Computed values

PBEsol gives a two-dimensional crystal of S3 Se1 Sn1 Ta1 a near-Fermi-level density of states (DOS, window half-width ≈ 0.4 eV) of 0.327 states/eV per atom and a mixing enthalpy ΔH_mix with respect to TaSnS4 and TaSnSe4 in the same 2D structure of -3.350 meV atom⁻¹.